Formula, Space group, Functional, Result
Ba2Sr2Ag, P4/mmm, AM05, N(E) within ~0.2 eV of EF 0.879 states/eV per atom
MgZn5O6, C222, DFT (PBEsol), mean atomic volume 11.8 Å³/atom
HgGeSe, Pmn2_1, DFT (PBEsol), a-axis lattice constant 3.791 Å; b-axis length 7.096 Å; lattice parameter c 5.541 Å; mass density 7.846 g/cm3; mean distance to the closest neighbouring atom 2.723 Å; mean separation ⟨d⟩ between germanium and its 3 closest neighbors 2.598 Å
Rb2SeF4Br2, I4/mmm, SevenNet-l3i5 (machine-learned potential), Voigt–Reuss–Hill shear modulus 3.07 GPa; Young's modulus (Voigt–Reuss–Hill average) 8.60 GPa; elastic modulus C11 24.06 GPa; elastic modulus C12 8.64 GPa; elastic modulus C13 11.80 GPa; elastic modulus C33 15.45 GPa